DFT results

- a-MoO₃ surface (4.1 OH nm⁻²) representing the native oxide of molybdenum, reaction O-H* + MoCp2H2 → O-MoH2(C5H5)* + CpH (MoCp2H2 = bis(cyclopentadienyl)dihydridomolybdenum), 1.46 nm² supercell: optB88-vdW//r²SCAN+rVV10 (remark: not checked against measurements; one patch of a glass that a learned potential made) E(separated products) − E(separated reactants) -0.55 eV, ΔEr for non-interacting reactants going to non-interacting products, with the surface annealed -0.50 eV